Calculated properties

According to r²SCAN, monoclinic CaEu<sub>2</sub>MoO<sub>6</sub> (space group P2<sub>1</sub>/c, #14) has a nearest-neighbour bond length d(Mo–O) of 1.95 Å, a nearest-neighbour bond length d(Ca–O) of 2.28 Å and a nearest-neighbour bond length d(Eu–O) of 2.39 Å.
At the r2SCAN+rVV10 level, rhombohedral K<sub>4</sub>SrCl<sub>6</sub> (space group R-3c, #167) shows a nearest-neighbour bond length d(Sr–Cl) of 2.83 Å and a nearest-neighbour bond length d(K–Cl) of 3.12 Å.
At the r²SCAN level, tetragonal Hf<sub>2</sub>MoPt (space group P4/mmm, #123) shows a nearest-neighbour bond length d(Hf–Mo) of 2.84 Å and a nearest-neighbour bond length d(Hf–Pt) of 2.88 Å.
At the r2SCAN+rVV10 level, monoclinic NaSr<sub>2</sub>InCl<sub>8</sub> (space group P2/m, #10) shows a nearest-neighbour bond length d(In–Cl) of 2.52 Å, a nearest-neighbour bond length d(Na–Cl) of 2.66 Å and a nearest-neighbour bond length d(Sr–Cl) of 2.81 Å.
At the r²SCAN level, tetragonal Sr<sub>2</sub>Au<sub>3</sub>Zn<sub>4</sub>Al (space group P-4m2, #115) shows a nearest-neighbour bond length d(Au–Zn) of 2.61 Å, a nearest-neighbour bond length d(Zn–Al) of 2.62 Å and a nearest-neighbour bond length d(Sr–Au) of 3.31 Å.
At the r2SCAN+rVV10 level, Sr2AgAs (space group Amm2) shows a nearest-neighbour bond length d(Ag–As) of 2.90 Å, a nearest-neighbour bond length d(Sr–As) of 3.22 Å and a nearest-neighbour bond length d(Sr–Ag) of 3.24 Å.
At the r²SCAN level, cubic AuGaCr<sub>4</sub>S<sub>8</sub> (space group F-43m, #216) shows a nearest-neighbour bond length d(Ga–S) of 2.32 Å, a nearest-neighbour bond length d(Cr–S) of 2.36 Å and a nearest-neighbour bond length d(Au–S) of 2.42 Å.
According to r²SCAN, sodium bromite (NaBrO2) (space group P21/c, monoclinic) has a nearest-neighbour bond length d(Br–O) of 1.74 Å and a nearest-neighbour bond length d(Na–O) of 2.38 Å.